{"formula": "bare (0001) surface of α-Al2O3", "case": "C atom (bonded to 3 H and C; 2.7 Å above the adsorbate-free surface's top heavy atom) of intact adsorbed Ru(EtCp)2, coverage 0.73 per nm²", "xc": "HSE06 ΔSCF on r2SCAN+rVV10 geometries", "remark": "not checked against measurements", "core-level C 1s binding-energy shift (relative to C bonded to 3 H and C in gaseous Ru(EtCp)2) [eV]": 0.39}
{"formula": "clean Mo(110) surface", "case": "C atom (bonded to H, 2 C and Zr; one of 5 alike) of intact adsorbed ZrCp(NMe2)3, coverage 0.89 per nm²", "xc": "r2SCAN ΔSCF on r2SCAN+rVV10 geometries", "remark": "not checked against measurements; the hole is probably overscreened in this small cell; a charge-transfer final state, so the main line may lie higher", "core-level C 1s binding-energy shift (relative to C bonded to H, 2 C and Zr in gaseous ZrCp(NMe2)3, after adding the adsorbate-free surface's work function) [eV]": -0.03, "final-state (screening) part of the C 1s shift (relative to C bonded to H, 2 C and Zr in gaseous ZrCp(NMe2)3, after adding the adsorbate-free surface's work function) [eV]": -1.70}
{"formula": "(101) face of alpha-cristobalite SiO2 carrying 4.9 hydroxyls per square nanometre as single silanols", "case": "C atom (in C9H16HfN2; bonded to 2 H and N) of the adsorbed product of the step O-Hf(C5H5)(NMe2)2* + H → O-Hf(C5H5)(NMe2)(NMeCH2)* + H2 (earlier: HfCp(NMe2)3 binds at O-H and loses NMe2 as HNMe2), coverage 0.61 per nm²", "xc": "r2SCAN ΔSCF on r2SCAN+rVV10 geometries", "remark": "not checked against measurements; the product may have lower forms; about the mean of a spin-split line", "ΔEB(C 1s) relative to C bound to one N and 3 H in gaseous (C5H5)Hf[N(CH3)2]3 [eV]": -0.71, "initial-state term of the carbon 1s core-level shift (CLS), taking carbon bonded to 3 H and N in an isolated (C₅H₅)Hf[N(CH₃)₂]₃ molecule as zero [eV]": 0.50, "C 1s XPS shift, final-state part (ref. C bonded to 3 H and 1 N in HfCp(NMe2)3 gas) [eV]": -1.21}
{"formula": "bare Rh(111)", "case": "C atom (in C2H6In; bonded to 3 H and In; one of 2 alike) of the adsorbed product of the step InMe3 → InMe2* + Me*, coverage 1.01 per nm²", "xc": "RPBE ΔSCF on r2SCAN+rVV10 geometries", "remark": "not checked against measurements; the product may have lower forms", "ΔBE(C 1s) vs. C bonded to 3 H and In in InMe3(g) (adsorbate-free surface work function added) [eV]": -1.47}
{"formula": "dimerized Si(100) (2×1) with a monolayer of H, one on each dimer atom", "case": "C atom (in C6H10; bonded to 2 H and 2 C; one of 2 alike) of reacted 3-hexyne (inserted into a surface Si-Si bond), coverage 0.85 per nm²", "xc": "HSE06 ΔSCF on r2SCAN+rVV10 geometries", "remark": "not checked against measurements; other products may be lower", "core-level C 1s binding-energy shift (relative to C bonded to 2 H and 2 C in gaseous hexyne) [eV]": -1.78}
{"formula": "Ru(0001), with a quarter layer of O in hcp hollows (2×2)", "case": "C atom (bonded to H, C and N; C-C 1.36 Å, C-N 1.38 Å) of intact adsorbed imidazole, coverage 0.99 per nm²", "xc": "r2SCAN ΔSCF on r2SCAN+rVV10 geometries", "remark": "not checked against measurements", "core-level C 1s binding-energy shift (relative to C bonded to H, C and N in gaseous imidazole, 1.37 and 1.37 Å from its heavy neighbours, after adding the adsorbate-free surface's work function) [eV]": -0.35, "initial-state part of the C 1s shift (relative to C bonded to H, C and N in gaseous imidazole, 1.37 and 1.37 Å from its heavy neighbours, after adding the adsorbate-free surface's work function) [eV]": 1.86, "final-state (screening) part of the C 1s shift (relative to C bonded to H, C and N in gaseous imidazole, 1.37 and 1.37 Å from its heavy neighbours, after adding the adsorbate-free surface's work function) [eV]": -2.21}
{"formula": "hydroxylated monoclinic HfO2(-111), with 2.3 terminal OH and 2.3 bridging OH per nm²", "case": "C atom (in C6H6N; bonded to N and 2 C) of the adsorbed product of the step OH* + aniline → NHPh* + H2O, coverage 0.76 per nm²", "xc": "HSE06 ΔSCF on r2SCAN+rVV10 geometries", "remark": "not checked against measurements; the product may have lower forms", "ΔEB(C 1s) relative to C bound to N and 2 C in aniline(g) [eV]": -0.87}
{"formula": "clean β-Si3N4(0001) slab", "case": "C atom (in C3H8Si; bonded to 3 H and Si; one of 2 alike) of reacted SiMe3Cl (split into C3H8Si (on N and Si), H (on N) and Cl (on Si)), coverage 0.67 per nm²", "xc": "HSE06 ΔSCF on r2SCAN+rVV10 geometries", "remark": "not checked against measurements; the surface is metastable, as it has a lower form; other products may be lower", "C 1s XPS chemical shift vs. C bonded to 3 H and one Si in gas-phase TMCS [eV]": -0.76}
{"formula": "TaN(100) (cubic, clean, distorted)", "case": "C atom (bonded to 3 F and C; one of 2 alike) of intact adsorbed hexafluoroacetylacetone (enol), coverage 0.65 per nm²", "xc": "RPBE ΔSCF on r2SCAN+rVV10 geometries", "remark": "not checked against measurements; the thin slab distorts; the surface is metastable, as it has a lower form; the slab is probably too thin, so it may be 0.4 eV off", "core-level C 1s binding-energy shift (relative to C bonded to 3 F and C in gaseous Hhfac, 1.34, 1.34, 1.34 and 1.52 Å from its heavy neighbours, after adding the adsorbate-free surface's work function) [eV]": -3.51}
{"formula": "4H-SiC", "case": "point defect Ta_i, 4H polytype, charge +3, atom: C with 3 Si at 1.86 to 1.98 Å and 1 Ta at 1.93 Å, 1.9 Å from the defect", "xc": "PBEsol ΔSCF on r2SCAN geometries", "remark": "such values missed their lab check", "C 1s core-level shift relative to the same site in the perfect crystal [eV]": 1.55, "C 1s core-level binding energy shift relative to the average over C sites in the perfect crystal [eV]": 1.52}
{"formula": "bare, unpassivated amorphous InGaZnO4", "case": "C atom (bonded to 2 C and N) of intact adsorbed aniline, coverage 0.86 per nm²", "xc": "r2SCAN ΔSCF on r2SCAN+rVV10 geometries", "remark": "not checked against measurements; one small patch, and a learned potential made the glass", "ΔEB(C 1s) relative to C bound to N and 2 C in aniline(g) [eV]": 0.76, "initial-state part of the C 1s shift (relative to C bonded to N and 2 C in gaseous aniline) [eV]": 1.98, "final-state (screening) part of the C 1s shift (relative to C bonded to N and 2 C in gaseous aniline) [eV]": -1.22}
{"formula": "clean CoSi2(111) with the surface stacking sequence Si/Co/Si", "case": "C atom (bonded to 3 H and C; one of 4 alike) of intact adsorbed SiH2(NEt2)2, coverage 0.91 per nm²", "xc": "r2SCAN ΔSCF on r2SCAN+rVV10 geometries", "remark": "not checked against measurements; partly dissociated, with a bond stretched by over 18%; at best metastable, as a reacted form is lower", "core-level C 1s binding-energy shift (relative to C bonded to 3 H and C in gaseous SiH2(NEt2)2, after adding the adsorbate-free surface's work function) [eV]": -0.40, "initial-state part of the C 1s shift (relative to C bonded to 3 H and C in gaseous SiH2(NEt2)2, after adding the adsorbate-free surface's work function) [eV]": 1.41, "final-state (screening) part of the C 1s shift (relative to C bonded to 3 H and C in gaseous SiH2(NEt2)2, after adding the adsorbate-free surface's work function) [eV]": -1.81}
{"formula": "bare NiSi(010), in the setting Pnma, whose b is the shortest axis", "case": "C atom (in C2F3O; bonded to 3 F and C) of reacted CF3COOH (split into OH (on Si) and C2F3O (on Ni and Si)), coverage 0.89 per nm²", "xc": "r2SCAN ΔSCF on r2SCAN+rVV10 geometries", "remark": "not checked against measurements; the thin slab distorts; the surface is metastable, as it has a lower form; other products may be lower", "ΔBE(C 1s) vs. C bonded to 3 F and C in CF3COOH(g) after adding Φ of the adsorbate-free surface [eV]": -3.49, "initial-state (IS) contribution to the C 1s core-electron binding energy (CEBE) shift from C coordinated by 3 F and one C in gaseous CF3COOH, corrected by adding the adsorbate-free substrate's work function [eV]": -0.89, "screening contribution to the C 1s binding energy shift with respect to C bound to 3 F and C in gaseous CF3COOH (adsorbate-free surface work function added) [eV]": -2.60}